First-principles data

When rocksalt SrO with 1 Sr replaced by Mg in a supercell of 16 formula units (space group R3m, zero stress) is calculated with r2SCAN+rVV10 (remark: not checked against measurements), the effective number of neighbours coordinating magnesium is 3, the largest deviation of Mg from its ideal lattice site is 0.44 Å and the largest deviation of O from its ideal lattice site is 0.25 Å.